CaCu5-type YNi₅ ((0001) plane strained biaxially by +2%) was studied in WC, where its D(E) averaged from about 0.2 eV below to about 0.2 eV above EF equals 1.090 states/eV per atom, its spin polarization around the Fermi energy equals -18.67 % and its largest single-site spin moment (m_max) equals 0.329 Bohr magnetons. Within GGA-PBEsol, Bi₂FeAlO₆ (#146) (shear strain of +2.25% between the [11̄00] and [0001] directions) is found to have a mean nearest-neighbor separation of 1.991 Å, a minimum distance from Fe to its nearest neighbors of 1.941 Å and a longest Fe bond length in the first coordination shell of 2.187 Å. Within PET-OMAD-S (machine-learned potential), hcp Rh (uniaxial [0001] strain of +1%, laterally clamped) is found to have an E_strained − E_unstrained of 1.878 meV per atom and a tension-positive uniaxial stress of 4.364 GPa. Within GGA-PBE, TaBiSb₂O₁₀ (#6) is found to have a calculated band gap of 0.00 eV. FeAl₂F₉ (#164) ((0001)-plane biaxial strain: +2%, cell clamped out of plane) was studied in GGA-PBE, where its net spin moment equals 0.42 Bohr magnetons per atom. Within GGA-PBEsol, LaYLu₂O₆ (#155) is found to have an average volume per atom of 13.9 Å^3/atom. Within revPBE, BiAlO3 (R3m) (+1.5% biaxial strain in the (0001) plane, other dimensions held) is found to have a hole effective mass (harmonic mean over directions) of 1.409 m0. Within HSE, a sheet of BiPTa2O4S4 is found to have a calculated band gap of 3.26 eV.